Computed values

formula; symmetry; case; method; remark; result
TiSn2S6; R-3; two-dimensional crystal, 2 layers; LDA; doubtful: the cells may differ in a second way, such as a distortion that only some of them made, so their differences needn't come from the stated change; cleavage energy 0.13 J/m2
NbRhCuIn; F-43m; -; HSE06; -; theoretical band gap 0.35 eV
AlB2N3; P63/mcm; two-dimensional crystal, 1 layer; r²SCAN+rVV10; -; theoretical band gap 4.31 eV
Zr2Ti2TeSe4S3; Pm; -; r²SCAN+D3(BJ); -; "density of states within about 0.4 eV of the Fermi level 0.238 states/eV per atom; energy of mixing from ZrTiSe2S2 and ZrTiTe2Se2 in the P2/m structure 3.220 meV/atom"
CdGeTeO6 (11-20) surface; P312; 5.1 Å film; r2SCAN; -; surface energy 1.34 J/m2
CaRhSi; P4/nmm; As substituting for Si, 1 in 8; PET-OMat-S (machine-learned potential); -; substitution energy 0.00 eV
Cd3Zn2S3Te2 (100) surface; I-4m2; 8.4 Å film; LDA; doubtful: it includes the strain energy of another functional's geometry; surface energy 0.41 J/m2
Hf4TiSSe9; Cm; two-dimensional crystal, 1 layer; HSE06+D3; -; ionization potential 6.02 eV